With DFT-r2SCAN, we obtain for Hf3Cd2O8 [C2/m] a total magnetic moment per atom of 0.00 Bohr magnetons per atom. With DFT-r2SCAN, we obtain for the (201) surface of MgZr4O9 [C2/m] (remark: may be polar) a γ_surf of 1.36 J/m^2. With DFT-r2SCAN, we obtain for Zr6Ni7Sn6 [P3m1] a total magnetic moment per atom of 0.00 Bohr magnetons per atom. Calculations on In15BeAs15Te [Cm] with HSEsol yield a volume of 27.2 Å^3/atom. With the study of a defect (r²SCAN+rVV10, against HSE06's band edges, with one trapped carrier's self-interaction removed), we obtain for beryllium incorporated on the aluminum sublattice in Al6MgAs4Se4 [I-42m] a ΔEf of the defect at midgap under optimal growth conditions for its formation of 0.72 eV. With DFT-r2SCAN, we obtain for Sn4Hf7C5 [P-3m1] (spin-restricted) a ρ of 11.14 g cm⁻³, a cohesive energy of the solid of 6.71 eV atom⁻¹ and a DOS(EF) of 0.358 per eV per atom. Calculations on KLaTh2Te4 [R-3m] with DFT-PBEsol yield a modulus of elasticity in shear of 16 GPa and a Young's modulus of elasticity of 42 GPa. Calculations on BeZnTe2 [R3m] with HSE06+D3 yield a total magnetic moment per atom of 0.00 Bohr magnetons per atom.